| Formula | System | Theory | Remark | In 3d5/2 binding energy shift relative to the substrate peak [eV] | Initial-state contribution to the In 3d5/2 core-level shift relative to the substrate peak [eV] | Final-state component of the In 3d5/2 CLS (referenced to the substrate line) [eV] |
|---|---|---|---|---|---|---|
| pristine surface of amorphous InGaZnO4 | surface In atom (bonded to 4 O, and to Cl of the adsorbate; 1.0 Å below the adsorbate-free surface's top heavy atom) beside intact adsorbed InCl3, at a coverage of 0.86/nm² | r2SCAN ΔSCF on r2SCAN+rVV10 geometries | its lab check passed, but had no case like this; one small patch, and a learned potential made the glass | 0.05 | -0.06 | 0.11 |